DFT results

With r2SCAN, we obtain for Hf2SnN in R3m a resistivity ρ at 300 K of 18.4 μΩ cm.